Simulation summary

## MgRh4Zn2Si (space group P4/mmm)
DFT (r2SCAN) results
plasma energy: 5.7 eV
root mean square Fermi speed: 0.78 ×10⁶ m/s
states of both spins at Fermi level: 0.28 per eV per atom
electron phonon coupling lambda: 0.13
transport electron phonon coupling: 0.14
phonon energy below which half of the transport coupling lies: 18 meV

## monoclinic Fe2V(PO4)3 (space group C2/c, no. 15), evaluated at temperature T = 300 K
r²SCAN+U results
lattice thermal conductivity within one 100 nm grain (a): 2.0 W/(m K)
lattice thermal conductivity within one 100 nm grain (b): 2.1 W/(m K)
lattice thermal conductivity within one 100 nm grain (c): 2.0 W/(m K)

## Ti4GeC3 MAX phase
DFT (r2SCAN) results
phonon-limited resistivity at 300 K: 20.0 μΩ cm

## CaZnGe (space group P63/mmc), electrons
r²SCAN+SOC results
remark: The undoped crystal's own electrons and holes change the coefficient by 10 μV/K or more up to 10²¹ per cm³ at 300 K, up to 10²¹ at 600 K and up to 10²¹ at 900 K, and the second set's often at heavier doping and lower temperature too. Those values hang on the overlap, and on giving electrons and holes the same relaxation time. r2SCAN can close a real gap. HSE06 gives these bands no gap
Seebeck coefficient at 300 K (doping 1e+18 per cm³): -25 μV/K
Seebeck coefficient at 300 K (doping 1e+19 per cm³): -26 μV/K
Seebeck coefficient at 300 K (doping 1e+20 per cm³): -36 μV/K
Seebeck coefficient at 300 K (doping 1e+21 per cm³): -60 μV/K

## monoclinic MnF3 (manganic fluoride) (space group C2/c, no. 15), evaluated at temperature T = 300 K
r²SCAN+U results
cubic forces at classical thermal displacements percent of harmonic: 20
four phonon percent of heat carrying phonons scattering: 11
tunnelling percent of conductivity: 9

## orthorhombic gadolinium yttrium vanadium oxide GdY3V4O16 (space group C222, no. 21), evaluated at temperature T = 600 K
DFT (r2SCAN) results
frequency below which heat is carried in 100 nm grains (50%): 74 cm-1
frequency below which heat is carried in 100 nm grains (90%): 328 cm-1

## FePO4 (space group Cmcm)
r²SCAN+U results
net moment: 0.00 μB/atom

## orthorhombic GeP2 (germanium diphosphide) (space group Pbam, no. 55), evaluated at temperature T = 300 K
r²SCAN+rVV10 results
frequency below which heat is carried in 100 nm grains (50%): 97 cm-1
frequency below which heat is carried in 100 nm grains (90%): 197 cm-1

## SrCu2O3 (space group Cmmm), at 300 K
DFT (r2SCAN) results
lattice thermal conductivity (a): 12 W/(m K)
lattice thermal conductivity (b): 8.4 W/(m K)
lattice thermal conductivity (c): 4.2 W/(m K)

## BIBO (BIBO)
DFT (r2SCAN) results
refractive indices for light polarised (along b): 1.756
refractive indices for light polarised (at θ = 35° from z and φ = 0° from x): 1.775
refractive indices for light polarised (at θ = 55° from z and φ = 180° from x): 1.922
experiment: refractive index = 1.7585 (single crystal, least principal value)

## tetragonal CrSnAsO6 (space group P4_2nm, no. 102)
r²SCAN+U and HSE06 results
largest shear thickness coupling k2: 0.0 %
largest clamped film e31f: 0.06 C/m²
largest harvesting figure: 0.04 GPa

## orthorhombic yttrium magnesium indium sulfide YMgInS4 (space group Imma, no. 74), electron carriers
HSE06+SOC results
Seebeck coefficient at 900 K (doping 1e+18 per cm³): -446 μV/K
Seebeck coefficient at 900 K (doping 1e+19 per cm³): -253 μV/K
Seebeck coefficient at 900 K (doping 1e+20 per cm³): -98 μV/K

## BaSb2B4O12 (space group C2/c), at 300 K
DFT (r2SCAN) results
median speed (heat carriers along the worst direction): 1.8 km/s
median lifetime (heat carriers along the worst direction): 5.1 ps

## SrSn4Te5 (space group Immm)
r²SCAN+SOC results
remark: The undoped crystal's own electrons and holes change the coefficient by 10 μV/K or more up to 10¹⁸ per cm³ at 600 K and up to 10¹⁹ at 900 K, and the second set's often at heavier doping and lower temperature too. Those values hang on the gap, and on giving electrons and holes the same relaxation time. r2SCAN usually makes a gap too narrow. HSE06 gives these bands a gap of 0.48 eV
undoped conductivity over relaxation time (c, 300 K): 0.00069 ×10¹⁸ per Ω m s
undoped conductivity over relaxation time (c, 600 K): 0.055 ×10¹⁸ per Ω m s
undoped conductivity over relaxation time (c, 900 K): 0.37 ×10¹⁸ per Ω m s

## AgInGeSe4 (space group I-4), electrons
r²SCAN+SOC results
highest power factor over relaxation time (with a coefficient of at least 100 microvolt per K, 900 K): 7.4 ×10¹⁰ W/(m K² s)

## monoclinic Mg5Si2O8F2 (space group P2_1/c, no. 14), evaluated at temperature T = 300 K
DFT (r2SCAN) results
frequency below which heat is carried (50%): 96 cm-1
frequency below which heat is carried (90%): 205 cm-1

## Ca2Zn2As3 (space group C2/m), at 300 K
DFT (r2SCAN) results
lattice thermal conductivity: 2.2 W/(m K)
isotopically pure lattice thermal conductivity: 2.3 W/(m K)
lattice thermal conductivity in 100 nm grains: 1.7 W/(m K)
lattice thermal diffusivity: 1.2 mm²/s
isochoric heat capacity: 1.82 MJ/(m³ K)
heat capacity weighted anharmonic linewidth percent of frequency: 2.1

## rhombohedral MgS (magnesium monosulfide) (space group R3m, no. 160)
DFT (r2SCAN) results
remark: signs depend on the cell's orientation
Pockels coefficient (r33): -0.92 pm/V
Pockels coefficient (r13): 0.25 pm/V
Pockels coefficient (r51): 0.21 pm/V
Pockels coefficient (r22): 0.11 pm/V

## cubic Ti-Ir-Zn-Al compound TiIrZnAl (space group F-43m, no. 216)
DFT (r2SCAN) results
largest Pockels coefficient: 0.73 pm/V
largest n3r: 88.8 pm/V
largest n3r over the permittivity along the field: 1.72 pm/V
refractive index: 4.956

## SrZnO2 (space group Pnma)
DFT (r2SCAN) results
rms displacement at 298 K (Sr, a): 0.090 Å
rms displacement at 298 K (Sr, b): 0.069 Å
rms displacement at 298 K (Sr, c): 0.076 Å
rms displacement at 298 K (Zn, a): 0.081 Å
rms displacement at 298 K (Zn, b): 0.078 Å
rms displacement at 298 K (Zn, c): 0.073 Å

## orthorhombic Sr(OH)2·H2O (space group Pmc2_1, no. 26)
r²SCAN+rVV10 results
energy of formation: -1.68 eV/atom
experiment: formation enthalpy = -302.3 kcal/mol for Sr(OH)2(H2O) (298 K)

## orthorhombic BaGa2O4 (barium gallate) (space group Ama2, no. 40)
DFT (r2SCAN) results
electron Frohlich coupling: 3.02
electron polaron binding: 118 meV
electron polaron mass: 0.72 m_e
hole Frohlich coupling: 7.32
mean longitudinal polar phonon: 37 meV

## orthorhombic yttrium germanide YGe2 (space group Cmmm, no. 65)
DFT (r2SCAN) results
highest phonon frequency: 241 cm-1
mean phonon frequency: 136 cm-1
Debye temperature of the mean phonon frequency: 260 K
widest phonon gap: 0 cm-1
zero point energy: 25.3 meV/atom
isochoric specific heat at 298 K: 0.307 J/(g K)

## rhombohedral calcium monouranate
DFT (r2SCAN) results
strongest infrared line: 299 cm-1
strongest infrared line's intensity: 3509 km/mol
total infrared intensity: 6186 km/mol
highest polar longitudinal frequency: 757 cm-1